Formula	Symmetry	System	Theory	Remark	Result
AlAs	F-43m	in biaxial tension in (100), equal strains in the plane, free along its normal	DFT (PBEsol)	-	average in-plane true stress at 0.8% biaxial strain 0.85 GPa; average in-plane true stress at 2% biaxial strain 2.03 GPa; average in-plane true stress at 4% biaxial strain 3.78 GPa; average in-plane true stress at 6% biaxial strain 5.29 GPa; average in-plane true stress at 8% biaxial strain 6.64 GPa; average in-plane true stress at 10% biaxial strain 7.85 GPa
cadmium(II) telluride	No. 216	in biaxial tension in (110), equal strains in the plane, free along its normal	RPBE	past the first instability in r2SCAN	average in-plane true stress at 12% biaxial strain 4.34 GPa; average in-plane true stress at 14% biaxial strain 4.40 GPa; average in-plane true stress at 15% biaxial strain 4.35 GPa; average in-plane true stress at 16% biaxial strain 4.23 GPa
RuSi	Pm-3m	in biaxial tension in (111), equal strains in the plane, free along its normal	DFT (r2SCAN)	-	average in-plane true stress at 0.8% biaxial strain 2.49 GPa; average in-plane true stress at 2% biaxial strain 6.43 GPa; average in-plane true stress at 4% biaxial strain 13.1 GPa
zinc monoxide	No. 186	wurtzite structure, in biaxial tension in (0001), equal strains in the plane, free along its normal	RPBE	-	average in-plane true stress at 8.2% biaxial strain 10.9 GPa; average in-plane true stress at 8.5% biaxial strain 4.60 GPa; average in-plane true stress at 9% biaxial strain 4.94 GPa; average in-plane true stress at 10% biaxial strain 5.60 GPa
niobium trialuminide	No. 139	D022 structure, in biaxial tension in (110), equal strains in the plane, free along its normal	DFT (PBEsol)	-	average in-plane true stress at 0.8% biaxial strain 2.64 GPa; average in-plane true stress at 2% biaxial strain 6.21 GPa; average in-plane true stress at 4% biaxial strain 11.3 GPa; average in-plane true stress at 6% biaxial strain 15.3 GPa; average in-plane true stress at 8% biaxial strain 18.4 GPa; average in-plane true stress at 10% biaxial strain 20.8 GPa
BAs	F-43m	in biaxial tension in (110), equal strains in the plane, free along its normal	DFT (PBEsol)	-	average in-plane true stress at 0.8% biaxial strain 2.79 GPa; average in-plane true stress at 2% biaxial strain 6.69 GPa; average in-plane true stress at 4% biaxial strain 12.4 GPa; average in-plane true stress at 6% biaxial strain 17.0 GPa; average in-plane true stress at 8% biaxial strain 20.8 GPa; average in-plane true stress at 10% biaxial strain 23.7 GPa